Compound & Method & Valence offset (film less substrate) [eV] & Conduction offset (film less substrate) [eV] \\
\hline
KZnF3 (100)/ZnCr2O4 (100) interface & r²SCAN+rVV10 with HSE06 band edges & -2.55 & -0.432 \\
P-4m2 Ga2AsP(100) [zincblende (110)] on C2/c Ba2ZnO3(001) & r²SCAN+rVV10 with HSE06 band edges & 2.41 & -0.302 \\
LiF (100)/BeO (10-10) interface & r²SCAN+rVV10 with HSE06 band edges & -1.89 & 0.365 \\
CdBr2 (0001) [4H polytype]/Ag2BaSnS4 (100) interface, fit 2 & r²SCAN+rVV10 with HSE06 band edges & -2.88 & -0.311 \\
cubic ZnS (100)/MgSc2S4 (100) interface, fit 2 & r²SCAN+rVV10 with HSE06 band edges & -0.218 & 0.578 \\
SnF4 (001)/GaAs (100) interface & r²SCAN+rVV10 with HSE06 band edges & -4.92 & -0.683 \\
P43212 ZnP2(001) on P-3m1 La2O2Se(0001) & r²SCAN+rVV10 with HSE06 band edges & 0.760 & -0.377 \\
R-3c Al2O3(0001) on Fddd RuGa2(001) & r²SCAN+rVV10 with HSE06 band edges & -4.01 & 3.60 \\
KZnF3 (100)/tetragonal PbTiO3 (100) interface & r²SCAN+rVV10 with HSE06 band edges & -2.75 & 0.769 \\
MgS (100)/La2Hf2O7 (110) interface & r²SCAN+rVV10 with HSE06 band edges & 1.95 & -0.120 \\
InN (0001)A/cubic HfO2 (111) interface & r²SCAN+rVV10 with HSE06 band edges & 2.66 & -2.09 \\
CaF2 (111)/RuSb2 (010) interface & r²SCAN+rVV10 with HSE06 band edges & -4.41 & 4.56 \\
BaHfN2 (001)/Ba2SnO4 (001) interface & r²SCAN+rVV10 with HSE06 band edges & 2.25 & -0.0278 \\
RbBr (100)/Ba2ZrS4 (001) interface & r²SCAN+rVV10 with HSE06 band edges & -2.25 & 1.75 \\
MgAl2O4 (110)/CsF (110) interface, fit 2 & r²SCAN+rVV10 with HSE06 band edges & 0.956 & 0.880 \\
AlF3 (10-11)/Ge2ON2 (110) interface, fit 2 & r²SCAN+rVV10 with HSE06 band edges & -3.22 & 3.07 \\
SrGeTeO6 (11-22)/AgAlTe2 (101) interface & r²SCAN+rVV10 with HSE06 band edges & -3.20 & 0.0833 \\
NaCl (100)/MnTe (10-12) interface & r²SCAN+rVV10 with HSE06 band edges & -4.37 & 1.25 \\
cubic ZnS (110)/cubic LaAlO3 (110) interface & r²SCAN+rVV10 with HSE06 band edges & 2.07 & 0.605 \\
KBr (100)/BaAu2O4 (100) interface, fit 2 & r²SCAN+rVV10 with HSE06 band edges & -1.18 & 1.33 \\
BeF2 (10-10)/AgAuF4 (101) interface & r²SCAN+rVV10 with HSE06 band edges & -4.97 & 3.80 \\
CaS (100)/Ba2ZnO3 (001) interface & r²SCAN+rVV10 with HSE06 band edges & 0.523 & -0.551 \\
AlN (11-20)/MgTiO3 (01-12) interface & r²SCAN+rVV10 with HSE06 band edges & 1.30 & 1.68 \\
LiBr (100)/Bi2OS2 (001) interface & r²SCAN+rVV10 with HSE06 band edges & -1.16 & 4.03 \\
MgI2 (0001)/cubic HfO2 (111) interface & r²SCAN+rVV10 with HSE06 band edges & 1.22 & -0.0751 \\
KZnF3 (100)/BaZrO3 (100) interface & r²SCAN+rVV10 with HSE06 band edges & -2.04 & -0.341 \\
MgF2 (110)/CdTe (110) interface & r²SCAN+rVV10 with HSE06 band edges & -5.39 & 2.95 \\
CaF2 (111)/ScAlN2 (010) [wurtzite (10-10)] interface & r²SCAN+rVV10 with HSE06 band edges & -4.90 & 0.383 \\
Ag2O (110)/trigonal SiO2 (01-11) interface & r²SCAN+rVV10 with HSE06 band edges & 2.80 & -4.03 \\
R-3m CdCl2(0001) on R-3 CrCl3(0001) & r²SCAN+rVV10 with HSE06 band edges & -0.415 & 0.534 \\
R-3c LaAlO3(0001) on R-3m LiCoO2(0001) & r²SCAN+rVV10 with HSE06 band edges & -1.64 & -0.648 \\
Xe (100)/BAsO4 (100) interface & r²SCAN+rVV10 with HSE06 band edges & 3.05 & 3.28 \\